Calculated properties

r2SCAN meta-GGA predicts that an O vacancy holding one H (charge 0; as H on metal; the missing O was bonded to 2 In and 2 Zn; nearest metals Zn at 1.7 Å, Zn at 1.8 Å, Ga at 2.7 Å, In at 2.7 Å and Ga at 3.3 Å) in amorphous InGaZnO₄ generated with a cooling rate of 270 K/ps (remark: not checked against measurements; a learned potential made the glass; it may ionize in a larger cell; this form is never the stable one in HSE06) has a standard deviation σ of the entire In, Ga and H hyperfine pattern in ESR of 682.2 mT, a second-moment width √M2 of the full In, Ga and H ESR hyperfine envelope omitting the nucleus with the largest share of M2 of 19.6 mT and a spin delocalization (participation ratio, fraction of the ~170-atom cell) of 0.035.
GGA-PBEsol gives the band of the Si-O stretch of OH bonded to Hf and Si (one mode per cell) at the reacting site before the step O-HfCl3* + MeNH2 → O-HfCl2(NHMe)* + HCl (earlier: HfCl4 binds at O-H and loses Cl as HCl) on SiO₂(101) (α-cristobalite, 4.9 single silanols/nm²) (1.6 nm² cell) (remark: such values missed their lab check in r2SCAN+rVV10; less sure, as it couples to atoms that were held) an ω_harm of 807 cm-1.
BEEF-vdW on rescaled rev-vdW-DF2 geometries gives outward diffusion of F at the N-terminated ε-TaN(10-11) surface (the most weakly bound atom of an adsorbed layer of 4.8 F atoms/nm² (4 per cell), with the others left on the surface, from its most stable site up to 2.15 Å deep to that on the surface) (remark: not checked against measurements; metastable, as a structure with a displaced host atom lies lower; the saddle leads to a state with a displaced host atom; not the effective barrier, as the route passes a lower minimum that would trap the atom) a saddle-point energy relative to the initial site, ZPE not included of 0.39 eV.
ωB97M-V//ωB97X-D3(BJ) predicts that gaseous RhCl5 (remark: the singlet is spin-contaminated, so the true gap may be twice this) has a singlet energy relative to the triplet of 5.4 kJ/mol.
RPBE//rev-vdW-DF2 gives the reaction Ni(iPr-amd)2(g) + Al(CH3CH(CH2)CH3)3(g) → NiAl(s) + 2 CH3CH(CH3)NC(CH3)NC(CH3)CH3(g) + 3 CH3C(CH2)CH3(g) + 5/2 H2(g) (iPr-amd: N,N'-diisopropylacetamidinate) (remark: this method missed its lab check, putting depositions too far uphill) a ΔE_rxn (electronic) of 0.19 eV, a ΔrG at 200 °C, pi = 1 bar for every gas of -4.70 eV, a ΔrG at 300 °C, pi = 1 bar for every gas of -5.56 eV and a ΔrG at 400 °C, pi = 1 bar for every gas of -6.42 eV.
PBEsol on r2SCAN+rVV10 geometries gives a free-standing (112) slab of tetragonal (P42/nmc) HfO₂ with 8 cation layers (indexed on a 3.6 × 3.6 × 5.2 Å cell, with 4 H2O taken up on each face per 36 Å² cell) (remark: the same calculation in r2SCAN+rVV10 missed its lab check; the bare film is only metastable; it may have no barrier to the lower form; only metastable) a total-energy change on adsorption per H₂O added to the pristine slab (negative if stabilizing) of -1.353 eV.
rev-vdW-DF2 gives dissociation of adsorbed Ir(acac)(CO)₂ into Ir(acac)(CO)* and CO* on iridium(111) bearing a NH precoverage of 5.6 nm⁻² (1.61 nm² cell, acac: acetylacetonate) (remark: this method missed its lab check on clean surfaces' barriers; the layer has a lower arrangement that the search missed; the search may have missed a lower arrangement of the layer) a forward barrier Ea,fwd, referenced to the adsorbed reactant of 0.77 eV, a transition-state energy referenced to the vapor-phase reactant of -1.62 eV and a ΔEa,app (covered − clean), with gas-phase reference states of 0.95 eV.
r2SCAN-D4/SMD//B3LYP-D4 predicts that the aqueous cleavage of the Si-Br bond of Si(SiH3)3-Br (a cluster model of silicon after a halogen's etch) by OH⁻ (6 further explicit waters, etchant at 1 mol/L, direct path with no adduct) (remark: this method missed its lab check; rough, as its top isn't a saddle) has a largest free energy barrier at 25 °C measured from the reactants or any preceding minimum of 31.4 kJ/mol and a base-10 logarithm of the per-bond Eyring rate in s⁻¹ at 25 °C and an etchant concentration of 1 mol L⁻¹ of 7.3.
LAK on r2SCAN geometries predicts that a Zn atom (bonded to 4 O; to 5 O without the defect; 3.71 Å from the defect) at an O vacancy (charge +2; the missing O was bonded to 4 Zn; nearest metals Zn at 2.0 Å, Zn at 2.1 Å, Zn at 2.1 Å, Zn at 2.3 Å and Ga at 3.3 Å) in a-In–Ga–Zn–O with cation ratio In:Ga:Zn = 5:1:6 (remark: such values missed their lab check; a learned potential made the glass; the sign means little, as η is near 1) has a ⁶⁷Zn quadrupolar coupling constant C_Q of 16.1 MHz.
harmonic transition-state theory on RPBE//rev-vdW-DF2 predicts that the loss of one F atom from adsorbed RhF₆ to the Rh(111) surface, leaving RhF₅* and F*, at a NH precoverage of 6.0 per nm² (1.01 nm² cell) (remark: the layer rearranges into a higher form than its reference, and a lower one may exist; any barrier to entering the layer is left out; may be too fast, as any rise to the separated fragments isn't counted) has a log10 of the reactive sticking coefficient at 300 °C, neglecting site blocking by the layer of 0.0.
HISS gives V_Ga near the interface of HfO₂ with the (0001) face of GaN (4.2 Å into the GaN from interface 2, the N face, (000-1), of GaN against HfO2, at a site bonded to 4 N) (remark: one site in one model; a metastable level in HSE06; the same calculation in HSE06 missed its lab check) a Fermi level position above the GaN VBM where the stable charge state changes between 0 and -1 of 1.60 eV.
GGA-PBEsol gives the band of the symmetric stretch of H bonded to Ru and Si (mixed with the antisymmetric stretch of H bonded to Ru and Si; 2 modes per cell) at the reacting site before the step SiH3* → SiH2* + H* (earlier: SiH4 dissociates at its bond to H) on uncovered (0001) face of ruthenium (1.0 nm² cell) (remark: not checked against measurements; other bonds also changed, which the equation doesn't show) an IR intensity per cell with the field normal to the surface of 9.1 km/mol.
RPBE predicts that interstitial B at the (211) twin boundary in C11b MoSi2 (one solute atom per 0.85 nm²) (remark: not checked against measurements) has a Rice-Wang change in cleavage work per impurity atom (negative when embrittling), impurity at its minimum-energy site on either cleaved surface of -0.74 eV.
r2SCAN on HSE06 geometries predicts that the vacancy-W pair (V_O–W_Hf) in hafnium zirconate (HfZrO₄) (Pc, monoclinic) (polar orthorhombic phase, Hf and Zr in alternate (001) planes, charge 0, spin 1, on the O site with 2 Hf and 2 Zr at a mean 2.19 Å, about C1 symmetry, nucleus: Hf with 7 O at 2.05 to 2.25 Å, 3.49 Å from the atom with the most spin) (remark: hardly checked against measurements for such a metal; the isotropic part lacks core polarization) has an isotropic component of the ¹⁷⁷Hf hyperfine tensor of 7.18 MHz and a ¹⁷⁷Hf anisotropic hyperfine parameter b (A∥ = a + 2b) of 0.39 MHz.
r2SCAN meta-GGA gives H interstitial in amorphous In-Ge-O (In:Ge = 5:1) (Fermi level at the conduction band minimum, against ½H2) (remark: a learned potential made the glass; the activation energy is too high, to judge by measurements on In-Ga-Zn oxides) a σ(E_f,min + Em,LR) over samples, q = +1 of 0.14 eV.
LDA on r2SCAN+rVV10 geometries predicts that a short-circuited metal-insulator-metal stack (metal: Ag(001), insulator: wurtzite AlN(0001)) (8 cation planes thick, fcc Ag strained to fit the film, abrupt single-domain model) (remark: the same calculation in r2SCAN+rVV10 missed its lab check; the electrode is strained by up to 7.0%; an electrode reconstructed; includes any change in the interface's bonding) has a ferroelectric modulation of the electron barrier height (polarisation away from minus towards the electrode) of 1.38 eV.
DD-PBE0 on HSE06 geometries gives the C-C pair (C_N–C_N) in sinoite (disilicon dinitride oxide) (charge 0, spin 1, about C1 symmetry) a total carbon spin population of 1.65 electrons, a total nitrogen spin population of 0.12 electrons, a total oxygen spin population of 0.12 electrons and a total silicon spin population of 0.12 electrons.
rev-vdW-DF2 predicts that an ordered monolayer of the amine C6H7N (R-NH2 → RNH2*, R = phenyl) on bare Cu(110) (4.46 molecules per nm², 2 per cell) (remark: this kind of calculation missed its lab check; such tilts were far too large) has a mean θ_tilt (tail axis to surface normal) of 33.5 deg.
PBEsol ΔSCF on r2SCAN+rVV10 geometries predicts that a surface Ti atom (bonded to 7 Si, and to C of the adsorbate; level with the adsorbate-free surface's top heavy atom) beside intact adsorbed BMe3 on bare (001) surface of C54-TiSi₂ (coverage 0.64 per nm²) (remark: its lab check passed, but had no case like this; the thin slab distorts; the surface is metastable, as it has a lower form; its calibration, in a metal, may not carry over; a bond of the surface opens) has a Ti 2p3/2 core-level binding energy relative to EF (calibrated against one experimental peak) of 453.92 eV.
r2SCAN+rVV10//rev-vdW-DF2 predicts that the reaction H2O* + I* → HI* + OH* on Al-terminated Ni2Al3(10-11) (remark: not checked against measurements) has a surface reaction energy ΔE, each adsorbate in its own cell of 0.85 eV.
r2SCAN molecular dynamics predicts that the recoil ejection of GeCl from the surface of surface formed when 3.1 Cl atoms per nm² are added to clean Ge(100) with p(2×2) dimer buckling (kick along the outward normal to the group GeCl as a whole, which has 3 Ge-Ge bonds to the surface and whose Ge lies 2.03 Å below the highest atom, 1.28 nm² cell at 0 K, one trajectory after a recoil of 6.1 eV) has a magnetization integrated over the atomic spheres of the GeCl at 16.24 fs of 0.00 μB, a magnetization integrated over the atomic spheres of the GeCl at 33.82 fs of 0.00 μB, a magnetization integrated over the atomic spheres of the GeCl at 57.56 fs of 0.18 μB, a magnetization integrated over the atomic spheres of the GeCl at 82.61 fs of 0.15 μB, a magnetization integrated over the atomic spheres of the GeCl at 109.41 fs of 0.14 μB and a magnetization integrated over the atomic spheres of the GeCl at 145.13 fs of 0.19 μB.
HSE06 ΔSCF on r2SCAN+rVV10 geometries gives a Cl atom (bonded to Zr; one of 2 alike) of intact adsorbed ZrCl4 on bare Si0.5Ge0.5(100), with buckled dimers (p(2×2)) (coverage 0.82 per nm²) (remark: not checked against measurements; one random arrangement of the alloy) a Cl 2p3/2 binding energy shift relative to Cl bonded to Zr in gas-phase ZrCl₄ of -2.61 eV.
HSE06 on r2SCAN geometries predicts that an O atom (bonded to 1 In, 1 Ga and 2 Zn; 2.97 Å from the defect) at interstitial H (charge +1; as a hydroxyl; nearest metals Zn at 2.3 Å, In at 2.6 Å, Ga at 2.8 Å, Zn at 2.9 Å and Ga at 2.9 Å) in a-In–Ga–Zn–O with cation ratio In:Ga:Zn = 1:3:2 (remark: such values missed their lab check; a learned potential made the glass; includes a lasting rearrangement of the glass) has a ¹⁷O quadrupole coupling constant (C_Q) of 3.22 MHz.
LC-ωPBE-D3(BJ)/SMD//B3LYP-D4 predicts that the aqueous cleavage of the Ge-O bond of Ge(OH)3-OGe(OH)3 (a cluster model of GeO2) by HF2⁻ (2 further explicit waters, etchant at 1 mol/L, associative path) (remark: this method missed its lab check; the change with temperature is unreliable) has a base-10 logarithm of the per-bond Eyring rate in s⁻¹ at 80 °C and an etchant concentration of 1 mol L⁻¹ of 8.1.
r2SCAN meta-GGA gives the Bi-B pair (Bi_Si–B_Si) in diamond cubic elemental silicon (Fd-3m, cubic) (in its lowest form at each charge) a P_min (q = 0), lowest principal value of the elastic dipole tensor Pij (P > 0 for expansion) of -1.4 eV, an intermediate eigenvalue of the elastic dipole tensor in charge state 0 (positive for lattice expansion) of -1.4 eV and a largest eigenvalue of the defect force-dipole tensor at charge 0 (positive when the defect expands the lattice) of 0.7 eV.
PBEsol on HSE06 geometries gives C on O's site next to Si on Zr's site in monoclinic ZrO2 (P21/c) (charge +1, spin 1/2, on the O site with 4 Zr at a mean 2.21 Å, about C1 symmetry, nucleus: Zr with 7 O at 2.02 to 2.41 Å, 3.39 Å from the atom with the most spin) (remark: this charge is never the stable one) a quadrupolar coupling constant of ⁹¹Zr of -38.0 MHz and a Voronoi atomic spin population ρ of 0.009 electrons.
RPBE//rev-vdW-DF2 gives the reaction Al(iPr-amd)(C2H5)2* → Al(iPr-amd)(C2H5)* + C2H5* on Al/Cu-terminated θ-CuAl2(101) (iPr-amd: N,N'-diisopropylacetamidinate) (remark: the reactant is unbound in this method, so this means little) a forward barrier Ea,fwd, referenced to the adsorbed reactant of 0.43 eV.
HSE06 hybrid DFT gives P on Si's site next to a vacancy of C in 3C-SiC (F-43m) (3C polytype, charge +2, spin 1/2, about C3v symmetry, nucleus: Si with 4 C at 1.87 to 1.91 Å, 3.03 Å from the atom with the most spin, mean of 3 alike) a Voronoi atomic spin population ρ of 0.017 electrons, a PAW-sphere s spin population of the atom of 0.002 electrons, a p-orbital spin population in the atom's PAW sphere of 0.008 electrons and a d-orbital spin population in the atom's PAW sphere of 0.003 electrons.
r2SCAN+rVV10 predicts that perovskite CaTiO₃ with 4 Ca replaced by Nd and 4 Ti by Al in a supercell of 8 formula units (one quasi-random cell, stress-free, space group P1) (remark: not checked against measurements) has a mean aluminum–ligand distance of 1.907 angstrom, a minimum Al bond distance d_min of 1.875 angstrom, an effective number of nearest neighbors around Al of 6, a maximum deviation of aluminum from its ideal crystallographic position of 0.04 angstrom and a maximum deviation of oxygen from its ideal crystallographic position of 0.52 angstrom.
HSE06 hybrid DFT predicts that ZrO₂ (polar orthorhombic, No. 29) doped with Si and Ti on 3.12% and 3.12% of the cation sites respectively (stress-free, one quasi-random Zr30SiTiO64 cell, single domain, axis 1 the long one and 3 along the polarization as counted from fluorite) (remark: not checked against measurements; the polar phase is strongly distorted) has an elastic constant C44 of 72 GPa, an elastic constant C55 of 36 GPa and an elastic constant C66 of 69 GPa.
r2SCAN meta-GGA predicts that the O atom (of those within 4 Å) whose 1s level changes most at an O vacancy (charge +2) in a-Ga-Zn-O (cation ratio Ga:Zn = 1:2) (remark: such values missed their lab check; a learned potential made the glass; most sites include a lasting rearrangement of the glass) has a mean abs(C_Q) of ¹⁷O bonded to 1 Ga and 2 Zn (6 sites) of 4.99 MHz and a mean abs(C_Q) of ¹⁷O bonded to 1 Ga and 3 Zn (10 sites) of 3.14 MHz.
LAK with a full core hole on r2SCAN geometries gives an O atom (of a hydroxyl; neighbours Ga at 1.90 Å (which has 4 O), Zn at 2.07 Å (5 O); H at 0.978 Å; 0.98 Å from the defect) at interstitial H (charge +1; as a hydroxyl; nearest metals Ga at 2.4 Å, Zn at 2.6 Å, Zn at 2.8 Å, Ga at 2.8 Å and In at 3.0 Å) in a-In–Ga–Zn–O with cation ratio In:Ga:Zn = 1:1:2 (1 eV broadening, energy scale calibrated to ZnO's measured peak) (remark: such values missed their lab check; a learned potential made the glass) a rising-edge energy at 0.25 Mb in the O K-edge absorption spectrum of 534.10 eV, an O K-edge XAS centroid (528–548 eV) of 539.06 eV and an energy of the absorption maximum in the single-peaked O K-edge spectrum of 537.0 eV.